Calculated properties

We ran PET-MAD-S 1.6 (machine-learned potential) on Al substituting for In in Sc3InN4 (Cmmm) (1 in 4) and found that its substitution energy is -2.44 eV.
We ran PET-OMat-S (machine-learned potential) on the S_Br defect in Na₄PBr (R-3m, #166) (1 of 4 replaced) and found that its substitution energy is 0.57 eV.
When Ge substituting for Sb (site 2 of 5) in In2Ga4PSb5 (Pm) (1 in 10) is calculated with GGA-PBE, the substitution energy is 0.42 eV.
We ran PET-OMat-S+D3(BJ) (machine-learned potential) on the Mn_Zn defect in ZnCd₂S₃ (P3m1, #156) (1 of 4 replaced) and found that its substitution energy is 0.25 eV.
We ran r²SCAN on Zn substituting for In in CuInSe2 (P-4m2) (1 in 8) (remark: doubtful) and found that its substitution energy is 0.04 eV.
When the Sb_S defect (site 1 of 2) in ordered InSe₀.₅S₀.₅ (R3m, #160) (1 of 8 replaced) is calculated with rVV10, the substitution energy is 2.00 eV.
When the Al_Ge defect (next to 4 Ge) in ordered Ge₀.₇₅Si₀.₂₅ (P-4m2, #115) (1 of 24 replaced) is calculated with GGA-PBEsol (remark: doubtful: it includes the strain energy of another functional's geometry), the substitution energy is 0.28 eV.
We ran GGA-PBE on the Al_Si defect (next to 1 Ge and 3 Sn) in ordered Si₀.₅Ge₀.₂₅Sn₀.₂₅ (R3m, #160) (1 of 14 replaced) and found that its substitution energy is 0.45 eV.
When the P_Se defect in ordered W₀.₅Mo₀.₅Se₀.₅Te₁.₅ (P3m1, #156) (1 of 4 replaced) is calculated with rev-vdW-DF2 (remark: doubtful), the substitution energy is 0.96 eV.
We ran DFT-LDA on Si substituting for Al (site 2 of 2) in GaAlO3 (R3) (1 in 8) (remark: doubtful: it includes the strain energy of another functional's geometry) and found that its substitution energy is 3.23 eV.
When Sb substituting for Si (next to 2 C) in Si4CGe3 (Amm2) (1 in 16) is calculated with MACE-MPA-0 (machine-learned potential), the substitution energy is 0.01 eV.
When the Pb_In defect (site 3 of 4) in ordered InP₀.₇₅As₀.₂₅ (R3m, #160) (1 of 16 replaced) is calculated with GGA-PBEsol, the substitution energy is 1.36 eV.
We ran GGA-PBEsol on the In_Ge defect in GeSi₅ (P-3m1, #164) (1 of 8 replaced) and found that its substitution energy is 1.17 eV.
We ran r²SCAN on the Ge_Al defect in Al₂InScO₆ (P-3m1, #164) (1 of 6 replaced) (remark: doubtful: it includes the strain energy of another functional's geometry) and found that its substitution energy is 5.99 eV.
When the P_Se defect (site 1 of 2) in Bi₃Te₂Se (P3m1, #156) (1 of 6 replaced) is calculated with DFT-LDA (remark: doubtful: it includes the strain energy of another functional's geometry), the substitution energy is 1.26 eV.
When the Ba_Y defect in In₂ScYN₄ (R3m, #160) (1 of 4 replaced) is calculated with GGA-PBEsol (remark: doubtful), the substitution energy is 5.50 eV.
When the Bi_Si defect in AlCoMnSi (F-43m, #216) (1 of 8 replaced) is calculated with MACE-MPA-0 (machine-learned potential), the substitution energy is 4.12 eV.
We ran PET-OMat-S (machine-learned potential) on the Y_Cd defect in CdCaF₄ (P4/mmm, #123) (1 of 4 replaced) and found that its substitution energy is -5.47 eV.
When the Cd_Al defect (next to 4 Cu and 4 Ir) in Al₃CuCoIr (P4mm, #99) (1 of 12 replaced) is calculated with DFT-LDA (remark: doubtful: it includes the strain energy of another functional's geometry), the substitution energy is 1.48 eV.
When the Li_Pt defect in PtMgO₂ (R-3m, #166) (1 of 7 replaced) is calculated with MACE-MPA-0 (machine-learned potential), the substitution energy is -0.64 eV.
When the Mg_Ti defect in ordered Zr₀.₅Ti₀.₅C (R-3m, #166) (1 of 7 replaced) is calculated with PET-OMAD-S (machine-learned potential), the substitution energy is 4.33 eV.
We ran GGA-PBE on the Se_N defect in germanium nitride (Ge₃N₄) (I-43d, #220) (1 of 16 replaced) (remark: doubtful) and found that its substitution energy is 3.18 eV.
We ran MACE-MPA-0 (machine-learned potential) on Hg substituting for Al in ScGaAlN3 (I4mm) (under -2% of biaxial strain in the (001) plane, 1 in 5) (remark: doubtful: it relaxed to a cell whose proportions differ from the given one's by over 8%) and found that its substitution energy is 5.13 eV.
We ran GGA-PBE on the Be_Al defect (next to 4 As) in Al₃PAs₂ (I-4m2, #119) (1 of 15 replaced) and found that its substitution energy is 1.40 eV.
We ran SevenNet-l3i5 (machine-learned potential) on the Cl_S defect in lithium thiogallate (LiGaS₂) (P-3m1, #164) (1 of 18 replaced) and found that its substitution energy is -0.91 eV.
When Cu substituting for Ni in Co3NiSi8 (Pm-3m) (1 in 4) is calculated with DFT-LDA (remark: doubtful: it includes the strain energy of another functional's geometry), the substitution energy is 1.35 eV.
We ran GGA-PBE on the Bi_Si defect (site 5 of 5) in ordered Ge₀.₅Si₂.₅N₄ (Pm, #6) (1 of 15 replaced) (remark: doubtful) and found that its substitution energy is 7.56 eV.
When the Se_Te defect in 1T-platinum ditelluride (1 of 18 replaced) is calculated with PBE+D3(BJ), the substitution energy is 0.13 eV.
We ran GGA-PBEsol on the Sn_Sb defect (3-fold site) in a sheet of antimony trisulfide (Sb₂S₃) (1 of 12 replaced) and found that its substitution energy is 0.17 eV.
We ran PBE+D3(BJ) on the Ga_Sn defect in t-barium tetrafluorostannate (1 of 4 replaced) and found that its substitution energy is 1.11 eV.
When the La_Zr defect in ordered Hf₀.₅Zr₀.₂₅Ti₀.₂₅O₂ (I-42m, #121) (1 of 4 replaced) is calculated with GGA-PBE, the substitution energy is 2.70 eV.
When Sn substituting for Cd in MgCdZn2O4 (Amm2) (1 in 4) is calculated with DFT-LDA (remark: doubtful: it includes the strain energy of another functional's geometry), the substitution energy is -0.31 eV.